Hg6SSe4Te [P3m1] | PET-MAD-S 1.6 (machine-learned potential) | elastic modulus C44: 10.98 GPa | VRH Poisson's ratio: 0.367 | isotropic aggregate V_P: 2.866 km s⁻¹ | speed of sound (shear waves, polycrystal): 1.313 km s⁻¹ | θ_D from elastic constants: 141.6 K
Mg2HgZn3S6 [P3m1] | SevenNet-l3i5 (machine-learned potential) | elastic modulus C44: 17.50 GPa | VRH Poisson's ratio: 0.344 | isotropic aggregate V_P: 4.733 km s⁻¹ | speed of sound (shear waves, polycrystal): 2.309 km s⁻¹ | θ_D from elastic constants: 274.6 K
Nb5C2N3 [P-6m2] | PET-OMat-S (machine-learned potential) | elastic modulus C44: 155.2 GPa | VRH Poisson's ratio: 0.246 | isotropic aggregate V_P: 8.293 km s⁻¹ | speed of sound (shear waves, polycrystal): 4.814 km s⁻¹ | θ_D from elastic constants: 707.1 K
tetragonal Ti2RuZn [P4/mmm] | PET-OMat-S (machine-learned potential) | elastic modulus C44: 68.04 GPa | VRH Poisson's ratio: 0.300 | isotropic aggregate V_P: 5.694 km s⁻¹ | speed of sound (shear waves, polycrystal): 3.041 km s⁻¹ | θ_D from elastic constants: 409.3 K
tetragonal Pb4ZnTeSe4 [I4/m] | GFN1-xTB (tight binding) | elastic modulus C44: 15.66 GPa | VRH Poisson's ratio: 0.318 | isotropic aggregate V_P: 3.565 km s⁻¹ | speed of sound (shear waves, polycrystal): 1.841 km s⁻¹ | θ_D from elastic constants: 205.8 K
cubic Li3TaSe4 [P-43m] | PBEsol | elastic modulus C44: 2.61 GPa | VRH Poisson's ratio: 0.275 | isotropic aggregate V_P: 2.173 km s⁻¹ | speed of sound (shear waves, polycrystal): 1.210 km s⁻¹ | θ_D from elastic constants: 129.3 K
tetragonal ScZrTi2Sb2 [I4mm] | MACE-MPA-0 (machine-learned potential) | elastic modulus C44: 45.58 GPa | VRH Poisson's ratio: 0.307 | isotropic aggregate V_P: 5.071 km s⁻¹ | speed of sound (shear waves, polycrystal): 2.677 km s⁻¹ | θ_D from elastic constants: 324.4 K
rhombohedral MgIn2SiO6 [R-3] | SevenNet-l3i5+D3(BJ) (machine-learned potential) | elastic modulus C44: 75.36 GPa | maximum phonon frequency at Γ (simulation cell): 724.4 cm-1 | VRH Poisson's ratio: 0.241 | isotropic aggregate V_P: 6.560 km s⁻¹ | speed of sound (shear waves, polycrystal): 3.834 km s⁻¹ | θ_D from elastic constants: 580.2 K
tetragonal GaB2As2Sb [I-4m2] | PBEsol | elastic modulus C44: 85.49 GPa | VRH Poisson's ratio: 0.204 | Vickers hardness (empirical model): 10.95 GPa | isotropic aggregate V_P: 5.901 km s⁻¹ | speed of sound (shear waves, polycrystal): 3.598 km s⁻¹ | θ_D from elastic constants: 452.1 K
Li3BiS4 [I-42m] | PET-MAD-S 1.6 (machine-learned potential) | elastic modulus C44: 20.13 GPa | maximum phonon frequency at Γ (simulation cell): 380.9 cm-1 | VRH Poisson's ratio: 0.312 | isotropic aggregate V_P: 3.797 km s⁻¹ | speed of sound (shear waves, polycrystal): 1.985 km s⁻¹ | θ_D from elastic constants: 234.1 K
MgZr2Cu [P4mm] | PET-MAD-S 1.6 (machine-learned potential) | elastic modulus C44: 49.69 GPa | VRH Poisson's ratio: 0.303 | isotropic aggregate V_P: 4.309 km s⁻¹ | speed of sound (shear waves, polycrystal): 2.292 km s⁻¹ | θ_D from elastic constants: 282.0 K
rhombohedral Na4BaBi2 [R-3m] | SG4 | elastic modulus C44: 11.11 GPa | VRH Poisson's ratio: 0.237 | isotropic aggregate V_P: 2.873 km s⁻¹ | speed of sound (shear waves, polycrystal): 1.686 km s⁻¹ | θ_D from elastic constants: 174.5 K